Calculated properties

compound  case  functional  shortest bond from adsorbate N to surface Ti [Å]  shortest bond from adsorbate H to surface Ti [Å]  shortest bond from adsorbate Si to surface N [Å]  largest change in Si-H bond length on adsorption [Å]  largest change in Si-N bond length on adsorption [Å]  largest change in C-N bond length on adsorption [Å]
SiH2(NMe2)2 adsorbed on bare TiN(100)  molecular adsorption, coverage 0.86 nm⁻²  r²SCAN+rVV10  2.45  2.03  1.75  0.106  0.103  0.021